Computed values

Task: estimate the r2SCAN result for Au2CoIn2 in P-3m1.
Answer: lattice constant a 4.503 Å, lattice constant c 5.671 Å, density 11.38 g/cm³ and mean distance to the nearest neighbour 2.768 Å

Q: What does rVV10 give for HfS8Sn2V in P3m1 (spins ferromagnetic)?
A: The lattice constant a is 3.636 Å, the lattice constant c is 23.14 Å, the density is 4.533 g/cm³ and the mean distance to the nearest neighbour is 2.553 Å.

Task: estimate the HSE06 result for Ba2Mg2Sb3 in C2/m (-0.5% uniaxial strain along [001]).
Answer: lattice constant a 18.21 Å, lattice constant b 4.835 Å, lattice constant c 13.44 Å, density 4.778 g/cm³, mean distance to the nearest neighbour 3.048 Å and shortest distance from Mg to its first shell of neighbours 2.828 Å

Task: estimate the r2SCAN result for GeNi3Se4 in Fmm2.
Answer: lattice constant a 7.624 Å, lattice constant b 7.639 Å, lattice constant c 10.83 Å, density 5.946 g/cm³ and mean distance to the nearest neighbour 2.320 Å

Task: estimate the r2SCAN result for As4CaCo4La in P4/mmm.
Answer: lattice constant a 4.031 Å, lattice constant c 10.32 Å, density 7.075 g/cm³ and mean distance to the nearest neighbour 2.491 Å

Q: What does r2SCAN give for Ga4MnO8Zn in F-43m (-2% biaxial strain in the (111) plane)?
A: The lattice constant a is 8.335 Å, the density is 6.052 g/cm³, the mean distance to the nearest neighbour is 1.973 Å, the shortest distance from Zn to its first shell of neighbours is 1.964 Å, the longest distance from Zn to its first shell of neighbours is 1.990 Å and the strain normal to the (111) plane is 1.495 %.

Task: estimate the r2SCAN result for In6GaP7 in R3.
Answer: lattice constant a 10.92 Å, lattice constant c 10.11 Å, density 4.655 g/cm³ and mean distance to the nearest neighbour 2.487 Å

Task: estimate the PBEsol result for FeCoPtNi in Pmmm (+1% biaxial strain in the (001) plane).
Answer: lattice constant a 3.619 Å, lattice constant b 3.644 Å, lattice constant c 3.647 Å, density 12.72 g/cm³, mean distance to the nearest neighbour 2.568 Å and shortest distance from Fe to its first shell of neighbours 2.568 Å